Calculated properties

Task: estimate the r2SCAN+rVV10 result for Ta$_{2}$SiTe$_{4}$ (P2$_{1}$/c).
Answer: D$_{calc}$ 8.22 g/cm³, energy above the lowest-energy combination of other phases -19 meV/atom and E$_{coh}$ 4.95 eV per atom

Q: What does r2SCAN+rVV10 give for Ag$_{2}$Hg$_{4}$Cd$_{2}$In$_{2}$TeS$_{9}$ (C2)?
A: The D$_{calc}$ is 6.10 g/cm³, the energy above the lowest-energy combination of other phases is 31 meV/atom and the E$_{coh}$ is 2.82 eV per atom.